Calculated properties

Formula; Symmetry; Functional; Remark; Single-crystal elastic constant C44 [GPa]; Poisson's ratio (Voigt–Reuss–Hill average); Polycrystalline P-wave velocity [km/s]; S-wave velocity of the polycrystalline material [km/s]; Debye temperature derived from elastic moduli [K]
In₃TeSeS; P3m1, No. 156; SevenNet-l3i5 (machine-learned potential); doubtful: it relaxed to a cell whose proportions differ from the given one's by over 8%; 16.56; 0.293; 2.896; 1.568; 172.7
LiCdBiF₆; P3, No. 143; SevenNet-0 (machine-learned potential); -; 34.00; 0.324; 3.878; 1.977; 284.4
HfZn₃Ga₃; R3̄m, No. 166; PET-MAD-S 1.6 (machine-learned potential); -; 36.85; 0.264; 4.337; 2.457; 311.4
NaGeSb; R3m, No. 160; N12; -; 11.63; 0.249; 3.380; 1.954; 214.1
Zn₂Si; Fm3̄m, No. 225; LDA; -; 29.66; 0.380; 4.671; 2.053; 274.1
Ta₂V₂WFe; P4mm, No. 99; PET-OMat-S (machine-learned potential); -; 57.07; 0.360; 4.735; 2.214; 300.7
HfCuSn; P6̄m2, No. 187; SevenNet-l3i5 (machine-learned potential); -; 48.91; 0.365; 3.944; 1.819; 228.5
V₄AuC₂P; P6̄m2, No. 187; PET-OMat-S (machine-learned potential); -; 88.94; 0.295; 6.213; 3.351; 487.9